Computed values

We ran rVV10 on triclinic C$_6$H$_{17}$SbN$_2$O$_5$ (#2) and found that its shear modulus (Hill average) is 6.28 GPa, its Young's modulus (Hill average) is 16.60 GPa and its Poisson's ratio (Hill average) is 0.322.
We ran vdW-DF2 on tetragonal CuAsN$_2$ (#122) (lattice fixed to that of CuPN$_2$) and found that its shear modulus (Hill average) is 43.70 GPa, its Young's modulus (Hill average) is 124.4 GPa, its elastic constant C11 is 311.2 GPa, its elastic constant C12 is 262.9 GPa and its elastic constant C13 is 249.4 GPa.
We ran DFT (PBEsol) on rhombohedral Na$_2$ZrTeO$_6$ (#148) (remark: doubtful) and found that its shear modulus (Hill average) is 73.29 GPa, its Young's modulus (Hill average) is 186.5 GPa, its elastic constant C44 is 59.99 GPa, its Poisson's ratio (Hill average) is 0.273, its longitudinal speed of sound in a polycrystal is 6.874 km/s and its transverse speed of sound in a polycrystal is 3.844 km/s.
We ran DFT (PBEsol) on monoclinic LuS$_2$ (#12) and found that its shear modulus (Hill average) is 35.37 GPa, its Young's modulus (Hill average) is 92.52 GPa, its Poisson's ratio (Hill average) is 0.308, its longitudinal speed of sound in a polycrystal is 4.484 km/s and its transverse speed of sound in a polycrystal is 2.363 km/s.
We ran PET-OMat-S (machine-learned potential) on tetragonal V$_7$Mo (#139) and found that its shear modulus (Hill average) is 17.21 GPa, its Young's modulus (Hill average) is 50.01 GPa, its elastic constant C11 is 200.6 GPa, its elastic constant C12 is 187.6 GPa, its elastic constant C13 is 139.5 GPa and its elastic constant C33 is 252.4 GPa.
When trigonal CaZrSeO$_6$ (#149) (lattice fixed to that of CaZrTeO$_6$) is calculated with DFT (PBEsol), the shear modulus (Hill average) is 41.27 GPa, the Young's modulus (Hill average) is 105.0 GPa, the elastic constant C11 is 200.2 GPa, the elastic constant C12 is 94.00 GPa and the elastic constant C13 is 27.65 GPa.
We ran PET-MAD-S 1.6 (machine-learned potential) on monoclinic In$_3$BNAs$_3$ (#8) and found that its shear modulus (Hill average) is 25.32 GPa, its Young's modulus (Hill average) is 67.53 GPa, its Poisson's ratio (Hill average) is 0.334, its longitudinal speed of sound in a polycrystal is 4.186 km/s, its transverse speed of sound in a polycrystal is 2.092 km/s and its elastic Debye temperature is 252.0 K.
We ran r2SCAN meta-GGA on NbCo4Pt (F-43m) (remark: doubtful) and found that its shear modulus (Hill average) is 81.88 GPa, its Young's modulus (Hill average) is 218.9 GPa, its elastic constant C11 is 327.4 GPa, its elastic constant C12 is 171.7 GPa, its elastic constant C44 is 84.69 GPa and its orbital moment of the most magnetic element is 0.044 μB.
When tetragonal MnAu$_3$ (#139) is calculated with MACE-MPA-0 (machine-learned potential) (remark: not the ground state), the shear modulus (Hill average) is 27.29 GPa, the Young's modulus (Hill average) is 76.21 GPa, the elastic constant C11 is 143.7 GPa, the elastic constant C12 is 107.7 GPa, the elastic constant C13 is 112.7 GPa and the elastic constant C33 is 147.6 GPa.
We ran PET-OMat-S (machine-learned potential) on trigonal Cr$_2$TaWN$_4$ (#143) and found that its shear modulus (Hill average) is 46.18 GPa, its Young's modulus (Hill average) is 127.9 GPa, its highest zone-centre vibration of the computed cell is 700.7 cm⁻¹, its energy relative to the P3m1 order is -0.585 meV/atom, its Poisson's ratio (Hill average) is 0.384 and its longitudinal speed of sound in a polycrystal is 5.093 km/s.
When K2SrCd2Te4 (C2/m) is calculated with PET-OMat-S (machine-learned potential), the shear modulus (Hill average) is 7.08 GPa, the Young's modulus (Hill average) is 18.52 GPa, the Poisson's ratio (Hill average) is 0.308, the longitudinal speed of sound in a polycrystal is 2.405 km/s, the transverse speed of sound in a polycrystal is 1.268 km/s and the elastic Debye temperature is 125.8 K.
When K2TeAt6 (I4/m) is calculated with DFT (PBEsol), the shear modulus (Hill average) is 4.78 GPa, the Young's modulus (Hill average) is 12.96 GPa, the elastic constant C11 is 25.60 GPa, the elastic constant C12 is 8.44 GPa and the elastic constant C13 is 10.44 GPa.